r2SCAN on r2SCAN+rVV10 geometries gives a C atom (in C8H12HfNO2; bonded to 3 H and N; one of 2 alike) of the adsorbed product of the step O-Hf(C5H5)(NMe2)2* + HCOOH → O-Hf(C5H5)(NMe2)(O2CH)* + HNMe2 (earlier: HfCp(NMe2)3 binds at O-H and loses NMe2 as HNMe2) on hydroxylated α-cristobalite SiO<sub>2</sub>(101) (single silanols, 4.9 OH/nm²) (surface coverage 0.61 nm⁻²) (remark: the product may have lower forms) a ground-state q<sub>Bader</sub>(C) of 0.39 e, a Bader charge of C with the core hole (hole charge included) of -0.72 e, a change in adsorbate Bader electron population from the ground state to the core-hole state (overestimates electron transfer) of 0.07 and a range of initial-state C 1s core-level shifts among like atoms (max − min) of 0.07 eV.
r2SCAN on r2SCAN+rVV10 geometries predicts that a C atom (in C2H3O2; bonded to 2 O and C) of reacted acetic acid (split into C2H3O2 (on Hf) and H (on N)) on aminated monoclinic HfO<sub>2</sub>(001) slab with 3.8 NH<sub>2</sub> and 3.8 OH per nm², both in bridge sites (surface coverage 0.95 nm⁻²) (remark: the surface is metastable, as it has a lower form; other products may be lower; less sure, as electrons probably drifted into a level that the hole pulls down) has a Bader charge of C with the core hole (hole charge included) of 0.50 e and a change in adsorbate Bader electron population from the ground state to the core-hole state (overestimates electron transfer) of 0.22.
r2SCAN on r2SCAN+rVV10 geometries gives a C atom (bonded to 3 H and C; one of 2 alike) of intact adsorbed AlMe2(OiPr) on O-covered Mo(110) (0.50 ML, threefold sites, 2×1) (surface coverage 0.89 nm⁻²) (remark: at best metastable, as a reacted form is lower) a ground-state q<sub>Bader</sub>(C) of 0.01 e, a Bader charge of C with the core hole (hole charge included) of -1.12 e, a change in adsorbate Bader electron population from the ground state to the core-hole state (overestimates electron transfer) of 0.29 and a range of initial-state C 1s core-level shifts among like atoms (max − min) of 0.07 eV.
r2SCAN on r2SCAN+rVV10 geometries gives a C atom (bonded to H and 2 C, and to Ru of the surface) of intact adsorbed hexafluoroacetylacetone (enol) on clean Ru(0001) (surface coverage 0.99 nm⁻²) a ground-state q<sub>Bader</sub>(C) of -0.15 e, a Bader charge of C with the core hole (hole charge included) of -1.16 e and a change in adsorbate Bader electron population from the ground state to the core-hole state (overestimates electron transfer) of 0.85.
r2SCAN on r2SCAN+rVV10 geometries predicts that a C atom (in C4H10AlO; bonded to 3 H and C; one of 2 alike) of the adsorbed product of the step O-H* + AlMe2(OiPr) → O-AlMe(OiPr)* + CH4 on hydroxylated α-Al2O3(0001), with 15.3 bridging OH per nm² (coverage 0.73 per nm²) (remark: the product may have lower forms) has a ground-state q<sub>Bader</sub>(C) of -0.01 e, a Bader charge of C with the core hole (hole charge included) of -1.11 e, a change in adsorbate Bader electron population from the ground state to the core-hole state (overestimates electron transfer) of 0.07 and a range of initial-state C 1s core-level shifts among like atoms (max − min) of 0.28 eV.
r2SCAN on r2SCAN+rVV10 geometries predicts that a C atom (bonded to 3 H and C; one of 4 alike) of intact adsorbed SiH2(NEt2)2 on (111)-oriented CoSi<sub>2</sub> with a bare surface ending in the atomic planes Si, Co, Si (surface coverage 0.91 nm⁻²) (remark: partly dissociated, with a bond stretched by over 18%; at best metastable, as a reacted form is lower) has a ground-state q<sub>Bader</sub>(C) of 0.00 e, a Bader charge of C with the core hole (hole charge included) of -1.11 e, a change in adsorbate Bader electron population from the ground state to the core-hole state (overestimates electron transfer) of 0.42 and a range of initial-state C 1s core-level shifts among like atoms (max − min) of 0.19 eV.